At the HSE level, TaOBr2 in C2/m shows a calculated band gap Eg of 1.8 eV.

At the r²SCAN level, Pd3Cu2In2 in C2/m shows a R at λ = 450 nm of 46 %, a R at λ = 550 nm of 57 %, a R at λ = 633 nm of 65 % and a R at λ = 650 nm of 67 %.

At the r²SCAN level, GdAu2Zn3 in P6/mmm, #191 shows a λ_dip (reflectance) of 430 nm and a reflectance R(λ_dip) of 42 %.

According to r²SCAN, Sc2CAs in P63/mmc has a bare intraband plasma frequency ħω_p of 5.05 eV, a minimum Drude plasma frequency over polarization directions of 0.73 eV, a lowest volume plasmon energy Ep of 17.69 eV, an interband absorption edge of 0.51 eV, a percentage of solar radiation absorbed by an opaque slab of 46 % and a daylight transmission at 10 nm thickness of 31 %.

According to r2SCAN+rVV10 shifted to the HSE06 gap, RbLi2OsCl8 in P-1, #2 has a calculated excess of the optical onset over the energy gap of 0.00 eV, a direct absorption onset at α = 10 μm⁻¹ of 1.86 eV, a direct absorption coefficient at 589 nm of 21 per μm and a limiting efficiency of a 0.5-micrometre-thick solar cell based on the direct absorption spectrum of 29.0 %.

At the r²SCAN level, AgCrZrS4 in P2, #3 shows a highest spin moment in any atom-centred sphere of 2.74 Bohr magnetons.

According to r2SCAN+U shifted to the HSE06 gap, Fe2OF3 in Cmcm, #63 has a calculated excess of the optical onset over the energy gap of 1.79 eV, a direct absorption onset at α = 10 μm⁻¹ of 3.19 eV, a direct absorption coefficient at 589 nm of 0.00 per μm and a limiting efficiency of a 0.5-micrometre-thick solar cell based on the direct absorption spectrum of 1.6 %.

At the r²SCAN level, CuAg8 in Immm, #71 shows a bare intraband plasma frequency ħω_p of 8.98 eV, a minimum Drude plasma frequency over polarization directions of 8.90 eV, a lowest volume plasmon energy Ep of 7.20 eV, a plasmonic FOM (−Re ε/Im ε) at 633 nm of 11, a percentage of solar radiation absorbed by an opaque slab of 10 % and a daylight transmission at 10 nm thickness of 59 %.

At the r2SCAN+rVV10 level, CsK2IBr4 in C2/c, #15 shows a calculated smallest direct gap including spin–orbit coupling (SOC) of 1.72 eV.

According to r²SCAN, Ni2PdSb in Pmmn, #59 has an ε2^inter(3 eV) of 12 and an ε2^inter(5 eV) of 7.4.

At the r2SCAN+U shifted to the HSE06 gap level, MnGe2F6 in C2/c shows a direct absorption onset at α = 1 μm⁻¹ of 5.25 eV, a calculated excess of the optical onset over the energy gap of 0.13 eV, a direct absorption onset at α = 10 μm⁻¹ of 5.45 eV, a direct absorption coefficient at 589 nm of 0.00 per μm and a limiting efficiency of a 0.5-micrometre-thick solar cell based on the direct absorption spectrum of 0.0 %.

At the r²SCAN level, IrAs3O9 in P-1, #2 shows an Ir 5d orbital occupancy per atom of 7.0, an occupied Ir 5d band centre relative to the VBM of -2.21 eV, an As 4s orbital occupancy per atom of 0.6, an occupied As 4s band centre relative to the VBM of -11.27 eV, an As 4p orbital occupancy per atom of 1.2 and an occupied As 4p band centre relative to the VBM of -7.28 eV.

At the r²SCAN level, SrZn2 in Imma shows a mean net atomic charge of Sr from Bader analysis of 1.30 e and a mean net atomic charge of Zn from Bader analysis of -0.65 e.

According to r2SCAN+U+rVV10, Cu2PuI8 in C2/m has a distance to the convex hull of 44 meV atom⁻¹, a ρ of 5.33 g/cm^3 and a formation enthalpy with spin-orbit coupling of -0.607 eV per atom.

According to r²SCAN, Zr2MoB2 in P4/mbm, #127 has a R at λ = 450 nm of 49 %, a R at λ = 550 nm of 45 %, a R at λ = 633 nm of 46 % and a R at λ = 650 nm of 48 %.

According to r²SCAN, SrMg2Pt3 in P6/mmm, #191 has a R at λ = 450 nm of 50 %, a R at λ = 550 nm of 51 %, a R at λ = 633 nm of 70 % and a R at λ = 650 nm of 70 %.

At the r2SCAN+rVV10 level, (NO)(SO3Cl) in P21/c shows an electron effective mass m* of 15.00 m0.

According to r²SCAN, ScZrTi2P2 in I4mm, #107 has a volume of 17 Å³ per atom.

At the r²SCAN level, SmMg2H7 in P41212, #92 shows an effective mass of electrons in the (001) plane of 1.1 m0 and an electron effective mass along the c axis of 1.9 m0.

According to r2SCAN+rVV10 shifted to the HSE06 gap, Hf2Sb2S7 in Imm2 has a refractive index in the long-wavelength limit of 2.88, an electronic contribution to the dielectric constant of 8.32, a refractive index n (λ = 589 nm) of 3.34, a zero-frequency electronic birefringence Δn(0) of 0.541, a birefringence at 589 nm of 0.993 and a direct absorption onset at α = 1 μm⁻¹ of 1.81 eV.

At the HSE level, YPSe in P21/m shows a calculated band gap Eg of 0.0 eV.

According to r²SCAN, HfTaNiP in P21/m, #11 has a Ta quadrupolar coupling constant CQ (absolute value) of 614 MHz, a highest-frequency Ta NQR line of 130 MHz, a principal component of the electric field gradient at the nickel site of -1.80 ×10²¹ V/m², a nickel electric field gradient (EFG) asymmetry parameter of 0.84, a Ni quadrupolar coupling constant CQ (absolute value) of 7.04 MHz and a highest-frequency Ni NQR line of 3.91 MHz.

According to r2SCAN shifted to the HSE06 gap, CaSiO3 in C2/m, #12 has a direct absorption onset at α = 1 μm⁻¹ of 7.19 eV, a calculated excess of the optical onset over the energy gap of 0.53 eV, a direct absorption onset at α = 10 μm⁻¹ of 7.93 eV, a direct absorption coefficient at 589 nm of 0.00 per μm and a limiting efficiency of a 0.5-micrometre-thick solar cell based on the direct absorption spectrum of 0.0 %.

At the r²SCAN level, Ca6AgIn3 in P21/m, #11 shows a mean net atomic charge of Ca from Bader analysis of 1.25 e, a mean net atomic charge of Ag from Bader analysis of -2.07 e and a mean net atomic charge of In from Bader analysis of -1.82 e.